1. TaUCsO6 (#74): r2SCAN shifted to the HSE06 gap refractive index for 589 nm light polarised parallel to the a-axis 2.08, b-axis refractive index at 589 nm 2.06, n (E ∥ c, λ = 589 nm) 2.06
2. Zn3YP3 (#194): r2SCAN shifted to the HSE06 gap RI at 589 nm (polarization ⊥ c) 4.00, n (E ∥ c, λ = 589 nm) 4.08
3. C10H12ClNO3S (#2): r2SCAN+rVV10 shifted to the HSE06 gap index of refraction at 39° to the b-axis for a wavelength of 589 nm 1.58, refractive index at 589 nm for light polarized at 18° to a 1.75, index of refraction at 57° to the b-axis for a wavelength of 589 nm 1.86
4. CsTlHg2F8 (P2/m): r2SCAN shifted to the HSE06 gap b-axis refractive index at 589 nm 1.62, refractive index at 589 nm for light polarized at 34° to a 1.65, n at 589 nm along the indicatrix axis 38° from the crystallographic c axis 1.71
5. Al2Ga2GeO8 (#12): r2SCAN shifted to the HSE06 gap refractive index at 589 nm for light polarized at 23° to a 1.77, n at 589 nm along the indicatrix axis 12° from the crystallographic c axis 1.79, b-axis refractive index at 589 nm 1.80
6. Pa2TeCl8 (C2/m): r2SCAN+rVV10 shifted to the HSE06 gap b-axis refractive index at 589 nm 2.09, refractive index at 589 nm for light polarized at 28° to a 2.18, n at 589 nm along the indicatrix axis 19° from the crystallographic c axis 4.55
7. Sr2MnAlO5 (Ima2): r2SCAN+U shifted to the HSE06 gap refractive index for 589 nm light polarised parallel to the a-axis 1.82, b-axis refractive index at 589 nm 2.04, n (E ∥ c, λ = 589 nm) 2.00
8. C13H8Br2ClN3O2 (#2): r2SCAN+rVV10 shifted to the HSE06 gap index of refraction at 29° to the b-axis for a wavelength of 589 nm 1.58, refractive index at 589 nm for light polarized at 36° to a 2.05, n at 589 nm along the indicatrix axis 5° from the crystallographic c axis 2.35
9. Y2AgKBr8 (#10): r2SCAN+rVV10 shifted to the HSE06 gap refractive index at 589 nm for light polarized at 39° to a 1.85, b-axis refractive index at 589 nm 1.90, n at 589 nm along the indicatrix axis 42° from the crystallographic c axis 1.96
10. Nb3SeI4Cl3 (#156): r2SCAN+rVV10 shifted to the HSE06 gap RI at 589 nm (polarization ⊥ c) 2.97, n (E ∥ c, λ = 589 nm) 2.80
11. C34H26 (P-1): r2SCAN+rVV10 shifted to the HSE06 gap n at 589 nm along the indicatrix axis 52° from the crystallographic c axis 1.71, refractive index at 589 nm for light polarized at 37° to a 1.96, index of refraction at 29° to the b-axis for a wavelength of 589 nm 2.33
12. Rb4As2S5 (#8): r2SCAN+rVV10 shifted to the HSE06 gap refractive index at 589 nm for light polarized at 9° to a 1.94, n(589 nm) nearly ⊥ ab 2.12, b-axis refractive index at 589 nm 2.13
13. LiBiTi2O6 (R3): r2SCAN shifted to the HSE06 gap with spin–orbit coupling RI at 589 nm (polarization ⊥ c) 2.56, n (E ∥ c, λ = 589 nm) 2.38
14. Zn2MgCs2Se4 (#12): r2SCAN+rVV10 shifted to the HSE06 gap n at 589 nm along the indicatrix axis 6° from the crystallographic c axis 2.33, b-axis refractive index at 589 nm 2.37, index of refraction at 589 nm approximately perpendicular to the bc-plane 2.41
15. RuInSbO6 (#102): r2SCAN shifted to the HSE06 gap RI at 589 nm (polarization ⊥ c) 2.31, n (E ∥ c, λ = 589 nm) 2.52
16. Ba6AsP3 (R3): r2SCAN+rVV10 shifted to the HSE06 gap RI at 589 nm (polarization ⊥ c) 3.21, n (E ∥ c, λ = 589 nm) 4.04
17. Ba3CaPa2O9 (P-3m1): r2SCAN shifted to the HSE06 gap with spin–orbit coupling RI at 589 nm (polarization ⊥ c) 1.95, n (E ∥ c, λ = 589 nm) 1.96
18. Cr2GdLiO8 (#119): r2SCAN shifted to the HSE06 gap RI at 589 nm (polarization ⊥ c) 2.18, n (E ∥ c, λ = 589 nm) 2.31
19. FrAs4O6Cl (#191): r2SCAN+rVV10 shifted to the HSE06 gap RI at 589 nm (polarization ⊥ c) 1.97, n (E ∥ c, λ = 589 nm) 1.84
20. CdNaSb (#62): r2SCAN+rVV10 shifted to the HSE06 gap refractive index for 589 nm light polarised parallel to the a-axis 4.43, b-axis refractive index at 589 nm 3.86, n (E ∥ c, λ = 589 nm) 4.40
21. SnBiKI6 (#149): r2SCAN shifted to the HSE06 gap with spin–orbit coupling RI at 589 nm (polarization ⊥ c) 2.81, n (E ∥ c, λ = 589 nm) 2.69
22. Y2NdNa3S6 (#12): r2SCAN shifted to the HSE06 gap refractive index at 589 nm normal to the ab plane 2.23, refractive index for 589 nm light polarised parallel to the a-axis 2.36, b-axis refractive index at 589 nm 2.36
23. WCrMg2O6 (#14): r2SCAN+U shifted to the HSE06 gap refractive index at 589 nm normal to the ab plane 2.28, refractive index for 589 nm light polarised parallel to the a-axis 2.46, b-axis refractive index at 589 nm 2.48
24. C22H16N2O14 (P-1): r2SCAN+rVV10 shifted to the HSE06 gap refractive index at 589 nm for light polarized at 38° to a 1.59, index of refraction at 48° to the b-axis for a wavelength of 589 nm 1.92, n at 589 nm along the indicatrix axis 12° from the crystallographic c axis 2.09
25. TcLi3H7 (#1): r2SCAN shifted to the HSE06 gap n at 589 nm along the indicatrix axis 7° from the crystallographic c axis 2.25, n(589 nm, E nearly ⊥ ac) 2.57, refractive index at 589 nm for light polarized at 8° to a 2.62
26. Ag2TlKBr6 (#146): r2SCAN+rVV10 shifted to the HSE06 gap RI at 589 nm (polarization ⊥ c) 2.07, n (E ∥ c, λ = 589 nm) 2.08
27. P5N5Br10 (#2): r2SCAN+rVV10 shifted to the HSE06 gap index of refraction at 29° to the b-axis for a wavelength of 589 nm 1.85, n at 589 nm along the indicatrix axis 25° from the crystallographic c axis 1.88, refractive index at 589 nm for light polarized at 46° to a 1.98
28. MnGe5Cl12 (#12): r2SCAN+U+rVV10 shifted to the HSE06 gap refractive index at 589 nm normal to the ab plane 2.17, b-axis refractive index at 589 nm 2.29, refractive index for 589 nm light polarised parallel to the a-axis 2.29
29. NpLi8S6 (#148): r2SCAN shifted to the HSE06 gap RI at 589 nm (polarization ⊥ c) 2.15, n (E ∥ c, λ = 589 nm) 2.18
30. CdPb2Br6 (#147): r2SCAN shifted to the HSE06 gap with spin–orbit coupling RI at 589 nm (polarization ⊥ c) 2.39, n (E ∥ c, λ = 589 nm) 2.26
31. Ba8PN3Br4 (#166): r2SCAN+rVV10 shifted to the HSE06 gap RI at 589 nm (polarization ⊥ c) 2.49, n (E ∥ c, λ = 589 nm) 2.44
32. OsOCl2 (#71): r2SCAN+rVV10 shifted to the HSE06 gap refractive index for 589 nm light polarised parallel to the a-axis 2.43, b-axis refractive index at 589 nm 6.55, n (E ∥ c, λ = 589 nm) 2.20